Simulation summary

PET-OMAD-S (machine-learned potential) gives a neutral Hf vacancy (V<sub>Hf</sub>) in ordered Hf<sub>0.5</sub>Ti<sub>0.5</sub>Si<sub>2</sub> (space group No. 22) (vs. pure elements, 36 atoms/cell) a defect formation energy of 3.68 eV.